Simulation summary

PBEsol run on Ti2InN [R-3m] finished: relative total energy (P63/mmc phase taken as zero) = 34.65 meV per atom
WC run on NaBeAs [P-6m2] (remark: doubtful: it includes the strain energy of another functional's geometry) finished: relative total energy (P63/mmc phase taken as zero) = 20.93 meV per atom
PET-MAD-S 1.6 (machine-learned potential) run on B3 magnesium monoxide finished: relative total energy (P63/mmc phase taken as zero) = 87.68 meV per atom
PBEsol run on delafossite AgAlO2 [R-3m] finished: relative total energy (P63/mmc phase taken as zero) = -0.03 meV per atom
rigid-ion Morse (force field) run on baria [F-43m] finished: relative total energy (P63/mmc phase taken as zero) = 282.3 meV per atom
MACE-MPA-0 (machine-learned potential) run on Ru3W [Pm-3m] finished: relative total energy (P63/mmc phase taken as zero) = 51.44 meV per atom
WC run on ZrAs [P63mc] (remark: doubtful: it includes the strain energy of another functional's geometry) finished: relative total energy (P63/mmc phase taken as zero) = 872.2 meV per atom
HSE06 run on Hf2InN [R3m] (remark: doubtful: it includes the strain energy of another functional's geometry) finished: relative total energy (P63/mmc phase taken as zero) = 17.67 meV per atom
LDA (VWN) run on AuSn [Pm-3m] (remark: doubtful: it includes the strain energy of another functional's geometry) finished: relative total energy (P63/mmc phase taken as zero) = 182.3 meV per atom
r2SCAN+rVV10 run on gallium monoselenide [P63/mmc], NiAs-type input structure (remark: doubtful: it includes the strain energy of another functional's geometry) finished: relative total energy (P63/mmc phase taken as zero) = 289.2 meV per atom
HSE06 run on magnesium carbodiimide [Pnma] (remark: doubtful: it includes the strain energy of another functional's geometry) finished: relative total energy (P63/mmc phase taken as zero) = 32.14 meV per atom
LDA run on delafossite CuGaO2 [R-3m] (remark: doubtful: it includes the strain energy of another functional's geometry) finished: relative total energy (P63/mmc phase taken as zero) = -0.06 meV per atom
PET-OMat-S (machine-learned potential) run on CuSn [P6/mmm] finished: relative total energy (P63/mmc phase taken as zero) = 55.82 meV per atom
WC run on AsPtSr [I41md] (remark: doubtful: it includes the strain energy of another functional's geometry) finished: relative total energy (P63/mmc phase taken as zero) = -16.10 meV per atom
r2SCAN+rVV10 run on boron nitride [P-6m2] finished: relative total energy (P63/mmc phase taken as zero) = -0.52 meV per atom
PET-MAD-S 1.6 (machine-learned potential) run on Hf2N2S [P-3m1] finished: relative total energy (P63/mmc phase taken as zero) = 1.15 meV per atom
rev-vdW-DF2 run on Sc2TeSe [R-3m] (remark: doubtful: it includes the strain energy of another functional's geometry) finished: relative total energy (P63/mmc phase taken as zero) = 58.35 meV per atom
rSCAN run on BaPb3-type yttrium trialuminide (remark: doubtful: it includes the strain energy of another functional's geometry) finished: relative total energy (P63/mmc phase taken as zero) = 8.17 meV per atom
RPA@r2SCAN run on trititanium aluminide [I4/mmm] finished: relative total energy (P63/mmc phase taken as zero) = 30.24 meV per atom
WC run on lanthanum trialuminide [Pm-3m] (remark: doubtful: it includes the strain energy of another functional's geometry) finished: relative total energy (P63/mmc phase taken as zero) = 130.8 meV per atom
HSE06 run on ordered Hf0.5Zr0.5N [R-3m] (remark: doubtful: it includes the strain energy of another functional's geometry) finished: relative total energy (P63/mmc phase taken as zero) = 56.63 meV per atom
WC run on Al3Rh [Pm-3n] (remark: doubtful: it includes the strain energy of another functional's geometry) finished: relative total energy (P63/mmc phase taken as zero) = 44.99 meV per atom
SevenNet-0 (machine-learned potential) run on scandium monoselenide [P63mc] (remark: doubtful: it relaxed to a cell whose proportions differ from the given one's by over 8%) finished: relative total energy (P63/mmc phase taken as zero) = 374.2 meV per atom
PET-OMat-S (machine-learned potential) run on Ti2AlN [R-3m] finished: relative total energy (P63/mmc phase taken as zero) = 51.00 meV per atom